DFT results

1. PtSeTe [P3m1], (11-20) surface, 9.8 Å film: PBE E_surf 0.75 J m-2
2. BiSbSeTe2 [C2/m, no. 12], freestanding sheet, 1 monolayer: PBE+D3(BJ) mean distance to the closest neighbouring atom 2.984 Å, thickness between the outermost atoms 7.193 Å, unit cell dimension a 4.215 Å, cell parameter along the b axis 7.314 Å
3. GaIn2AsSb2 [P3m1, no. 156]: PET-OMat-S (machine-learned potential) formation energy per atom -0.14 eV atom⁻¹
4. HfGa2-type Al2Ti: PBEsol mean density of states in a window of roughly ±0.4 eV centred on EF 0.454 states/eV per atom